compound, space group, case, method, remark, result
an extra Ti atom in amorphous HfO2, -, mean over cells' lowest sites, HSE06 on r2SCAN geometries, not checked against measurements; a learned potential made the glass; an electronic state is unsure; charge or spin leaves the guest in some cells; this method may prefer other sites, transition level above valence band (+2/+1) 3.97 eV
alpha-Al2O3, R-3c, "Ga on Al's site next to a vacancy of O, net spin 0 μB at charge 0 and 1 μB at charge -1", DFT-HSE06, -, transition level above valence band (0/-1) 7.17 eV; transition level below conduction band (0/-1) 0.95 eV
MgZn7Se8, F-43m, "As on Zn's site, an ordered alloy, on the 4b site with 4 Se neighbours at a mean 2.47 Å", DFT-HSE06, the host's gap may be too narrow, transition level above valence band (+1/0) 1.78 eV; transition level below conduction band (+1/0) 0.71 eV; transition level above valence band (0/-1) 2.19 eV; transition level below conduction band (0/-1) 0.31 eV
monoclinic HfO2, P21/c, "In on Hf's site next to Ti on Hf's site, in its lowest form at each charge", DFT-r2SCAN, the pair may not be bound; not checked against measurements, transition level above valence band (-1/-2) 3.62 eV; pressure coefficient of the transition level's height above the valence band (-1/-2) 27 meV/GPa; pressure coefficient of the transition level's depth below the conduction band (-1/-2) -21 meV/GPa
cubic C, Fd-3m, "Si–C defect pair (Si_C–C_i), charge-state-specific ground-state geometry", DFT-HSE06, -, transition level above valence band (0/-2) 3.84 eV; pressure coefficient of the transition level's height above the valence band (0/-2) 0 meV/GPa; pressure coefficient of the transition level's depth below the conduction band (0/-2) 5 meV/GPa
β-Si3N4, P6_3/m, "Ge–P defect pair (Ge_Si–P_Si), charge-state-specific ground-state geometry", DD-r2SCAN, its two charges lie on unlike sites or axes; not checked against measurements, transition level above valence band (+1/-1) 4.59 eV; pressure coefficient of the transition level's height above the valence band (+1/-1) 15 meV/GPa; pressure coefficient of the transition level's depth below the conduction band (+1/-1) -1 meV/GPa
3R-MoS2, -, substitutional Au on the Mo site, r2SCAN+rVV10 with HSE06 band edges, "spin-orbit coupling matters here, and is left out; less sure for a partly filled d or f shell; a charge may not be stable", transition level above valence band (-1/-2) 1.24 eV; transition level below conduction band (-1/-2) 0.19 eV
α-quartz SiO2, P3221, "C on O's site next to interstitial K, net spin 2 μB at charge +1 and 1 μB at charge 0, in a metastable form at charge +1", HISS, this method missed its lab check, transition level above valence band (+1/0) 2.95 eV; transition level below conduction band (+1/0) 6.02 eV
wurtzite AlN, P63mc, "Hf on Al's site next to Mg on Al's site, in its lowest form at each charge", DFT-r2SCAN, not checked against measurements, transition level above valence band (0/-1) 4.74 eV; pressure coefficient of the transition level's height above the valence band (0/-1) 12 meV/GPa; pressure coefficient of the transition level's depth below the conduction band (0/-1) 30 meV/GPa
tetragonal ordered Mg0.5Zn0.5Se, P-4m2, "substitutional Ta on the Zn site, ordered alloy", r2SCAN+rVV10 with HSE06 band edges, "spin-orbit coupling matters here, and is left out; less sure for a partly filled d or f shell; the host's gap may be too narrow", transition level above valence band (+2/+1) 1.24 eV; transition level below conduction band (+2/+1) 1.70 eV
zinc-blende SiC, -, "substitutional Cu on the Si site, spin magnetic moments of 3 and 2 μB in charge states 0 and -1, respectively", DFT-HSE06, the spin is unsure, transition level above valence band (0/-1) 1.36 eV; transition level below conduction band (0/-1) 0.87 eV
alpha-As2Te3, -, "substitutional Ag on the As site, Wyckoff position 4i, 6-fold coordinated by Te, average bond length 2.87 Å", r2SCAN+rVV10 with HSE06 band edges, "spin-orbit coupling matters here, and is left out; less sure for a partly filled d or f shell; this method missed its lab check", transition level above valence band (-1/-2) 0.42 eV; transition level below conduction band (-1/-2) 0.34 eV
orthorhombic Sb2Se3, -, "substitutional Cu on the Sb site, 4c Wyckoff site, 5 Se neighbors, mean distance 2.84 Å", G₀W₀@r2SCAN + r2SCAN+rVV10 relaxation energies, a charge may not be stable; less sure for a partly filled d or f shell; not converged with the cell's size; not checked against measurements, transition level above valence band (-1/-2) 0.43 eV
wurtzite ZnO, -, "Cu–vacancy defect pair (Cu_Zn–V_Zn), spin state with total moment 2 μB for defect charge -1 and 1 μB for defect charge -2, metastable form of the defect at charge -1", DD-r2SCAN, -, transition level above valence band (-1/-2) 1.51 eV; transition level below conduction band (-1/-2) 1.84 eV
interstitial Ni solute atom in hydrogenated amorphous silicon carbonitride SiCN:H (21% H), -, mean over the most stable site of each cell, HSE06 on r2SCAN geometries, not checked against measurements; the glass is a bond-switching model; the guest binds to a flaw of the glass in some cells, transition level above valence band (+2/+1) 1.18 eV; transition level above valence band (+1/0) 1.40 eV; transition level above valence band (0/-1) 2.29 eV
rhombohedral TiBaO3, -, substitutional Sb on the Ti site, DD-RSH-CAM, this method missed its lab check, transition level above valence band (+1/0) 3.78 eV; transition level below conduction band (+1/0) 1.41 eV